{"formula": "Pb2Mn2Te5", "sg": "P-3m1", "xc": "LDA", "remark": "doubtful: it includes the strain energy of another functional's geometry", "energy of formation [eV per atom]": 0.02}
{"formula": "trigonal TiO₂ (titanium oxide)", "sg": "P3₂21, no. 154", "case": "under biaxial strain of +1.6% in the (0001) plane, other dimensions fixed", "xc": "PET-OMAD-S (machine-learned potential)", "lowest optical phonon at the zone centre (negative if imaginary) [cm⁻¹]": 70.30}
{"formula": "monoclinic WMoS₂Se₂", "sg": "Cm, no. 8", "case": "+2.4% shear deformation between [010] and [001]", "xc": "PBE+D3(BJ)", "mean distance to the nearest neighbour [Å]": 2.439, "shortest distance from S to its first shell of neighbours [Å]": 2.398, "longest distance from S to its first shell of neighbours [Å]": 2.417}
{"formula": "MnSe", "sg": "I-4m2", "case": "-3.6% biaxial strain in the (110) plane", "xc": "WC", "net moment [μB per atom]": 0.00}
{"formula": "cubic NbFeCoSi (niobium iron cobalt silicide)", "sg": "F-43m, no. 216", "case": "+3% axial strain in the [110] direction", "xc": "LDA", "net moment [μB per atom]": 0.49}
{"formula": "wurtzite GaSb", "case": "(0001) biaxial strain, ε = +2.4%", "xc": "PET-MAD-S 1.6+D3(BJ) (machine-learned potential)", "volume [Å³ per atom]": 29.5}
{"formula": "ZrTiTe₄ (zirconium titanium telluride)", "case": "2D sheet, biaxially strained in plane by -1.2%", "xc": "HSE06", "work function [eV]": 4.92}
{"formula": "CsCl-type TiCo", "xc": "LDA", "remark": "doubtful", "volume [Å³ per atom]": 12.2}
{"formula": "Ca4NSbBr2", "sg": "I-4m2", "xc": "PET-OMAD-S (machine-learned potential)", "energy of formation [eV per atom]": -1.35}
{"formula": "GeSiCSn", "sg": "P3m1", "case": "-3% biaxial strain in the (0001) plane", "xc": "PBEsol", "volume [Å³ per atom]": 17.4}
{"formula": "tetragonal GeSi₃O₈", "sg": "P-4m2, no. 115", "xc": "revPBE+D3", "remark": "doubtful", "hole mass (harmonic mean over directions) [m_e]": 1.764}
{"formula": "trigonal HfZrSnSe₆ (hafnium zirconium tin selenide)", "sg": "P3m1, no. 156", "xc": "PET-MAD-S 1.6 (machine-learned potential)", "remark": "doubtful: it includes the strain energy of another functional's geometry", "energy of formation [eV per atom]": -1.17}